DFT results

formula & space group & case & theory & result \\
\hline
monoclinic Al2GeSiO7 & Cm, No. 8 & - & DFT-PBEsol & atomic volume 10.5 Å3/atom \\
Mg2ZnO3 & P-3m1 & -1.2% biaxial strain in the (0001) plane & DFT (LDA) & computed lowest direct bandgap 3.049 eV \\